Simulation summary

| Formula | Symmetry | Method | Result |
|---|---|---|---|
| NbBiSrO6 | No. 163 | r²SCAN | r²SCAN energy gap without spin-orbit interaction 2.08 eV |
| FePb2O2BrCl | No. 8 | r2SCAN+U+rVV10 | first-neighbor distance r(Fe–O) 1.95 Å; first-neighbor distance r(Pb–O) 2.32 Å; first-neighbor distance r(Fe–Cl) 2.63 Å; first-neighbor distance r(Fe–Br) 2.80 Å |
| Pd2Fe2Zr3As4 | No. 6 | HSE | calculated band gap 0.00 eV |
| NbPrNaKO5 | No. 129 | r²SCAN | me* 0.88 mₑ |